DFT results

r²SCAN+rVV10//rev-vdW-DF2 gives the formation of cyclo[CH2CH2CH2CH2CH]* and H* from cyclo[CH2CH2CH2CH2CH2]* on the Si termination of MnP-type RhSi(011) (lattice constants b < a < c) (remark: the same calculation in rev-vdW-DF2 missed its lab check) an activation barrier from the adsorbed reactant of 1.02 eV and an energy of the transition state relative to the gas-phase reactant of 0.46 eV.
rev-vdW-DF2 with HSE06 band edges predicts that the B_Al defect in aluminum nitride (each chemical potential set to the energy per atom of the pure element) (remark: not checked against measurements) has a formation energy with Fermi level in mid gap of 2.09 eV and a most stable charge with Fermi level in mid gap of 0.00 e.